{"compound": "ordered K₀.₅Li₀.₅BiO₃", "space_group": "R32", "method": "DFT (PBEsol)", "atomic volume [Å^3/atom]": 13.6}
{"compound": "SnHf2O6", "space_group": "C2", "method": "DFT (PBEsol)", "atomic volume [Å^3/atom]": 23.2}
{"compound": "alpha-tin(II) oxide", "method": "PBE+D3(BJ)", "wavenumber of the lowest-lying optical phonon at the Brillouin zone centre (negative if imaginary) [cm^-1]": 111.2}
{"compound": "K₂Fe₃TiF₁₂", "space_group": "C2/m", "method": "PBE+U", "net magnetization [Bohr magnetons per atom]": 0.22}